First-principles data

- RuRh2Ni (P3m1): MACE-MPA-0 (machine-learned potential) elastic modulus C44 99.51 GPa, Poisson's ratio ν_H in the Hill approximation 0.300, longitudinal wave speed c_L in a polycrystal 6.074 km/s, transverse elastic wave velocity in the polycrystal 3.249 km/s, elastic-constant Debye temperature T_D 455.8 K
- GaYN2 (P4/mmm): PBEsol elastic modulus C44 104.1 GPa
- Ga2PdLi (Fm-3m), under 5 GPa pressure: PBEsol elastic modulus C44 82.42 GPa, Poisson's ratio ν_H in the Hill approximation 0.353
- Sn2SSe (R-3m): SevenNet-0 (machine-learned potential) elastic modulus C44 33.60 GPa, Poisson's ratio ν_H in the Hill approximation 0.333, longitudinal wave speed c_L in a polycrystal 3.744 km/s, transverse elastic wave velocity in the polycrystal 1.872 km/s, elastic-constant Debye temperature T_D 209.9 K